Compound  Case  Theory  Remark  Result
wurtzite BeO  H in an interstitial position paired with Li on the Be site (H(i)–Li(Be)), minimum-energy configuration at every charge state  HSE06  the pair may not be bound; not checked against measurements  lowest principal value of the elastic dipole (positive if it expands the crystal) (charge -2, Fermi level at the valence band top) 10.0 eV; middle principal value of the elastic dipole (positive if it expands the crystal) (charge -2, Fermi level at the valence band top) 21.8 eV; highest principal value of the elastic dipole (positive if it expands the crystal) (charge -2, Fermi level at the valence band top) 22.6 eV
GaAs  Si on the As site paired with Si on the As site (Si(As)–Si(As)), minimum-energy configuration at every charge state  HSE06  -  lowest principal value of the elastic dipole (positive if it expands the crystal) (charge -1, Fermi level at the valence band top) -5.0 eV; middle principal value of the elastic dipole (positive if it expands the crystal) (charge -1, Fermi level at the valence band top) 1.3 eV; highest principal value of the elastic dipole (positive if it expands the crystal) (charge -1, Fermi level at the valence band top) 1.8 eV